Simulation summary

GGA-PBEsol run on Ir2CaSiGe (I4mm) finished: elastic tensor component C33 = 224.6 GPa, elastic tensor component C44 = 72.57 GPa, VRH Poisson's ratio = 0.253, polycrystalline longitudinal sound velocity = 5.014 km/s, transverse elastic wave velocity in the polycrystal = 2.884 km/s, θD^el = 370.7 K
vdW-DF2 run on Ge3Bi2S6 (R3m) finished: calculated E_gap = 0.00 eV
r²SCAN+rVV10 run on NiTaSi (F-43m), +1% isotropic strain within the (001) plane finished: density of electronic states g(E) within roughly 0.2 eV on either side of the Fermi level = 0.693 states/eV per atom, average vF = 3.984 10⁵ m/s, direction-averaged Drude plasma frequency = 4.726 eV, bare in-plane plasma frequency ωp,ab = 4.703 eV, bare c-axis plasma frequency ωp,c = 4.771 eV, directionally averaged resistivity–mean free path product = 9.453 10⁻¹⁶ Ω m²
PBEsol+DMFT run on TiSi2-type Al2Ru finished: maximum dynamically screened moment of a d shell in the paramagnetic state = 0.022 Bohr magnetons, max. d-shell μ_inst = 1.401 Bohr magnetons